First-principles data

- VBO₄ (space group I-4, #82): r2SCAN in-plane (ab) electron effective mass 4.5 m₀, electron effective mass along c 8.0 m₀
- MnIr₃Zn₂ (space group Cmmm, #65): r2SCAN volume 13.5 Å3/atom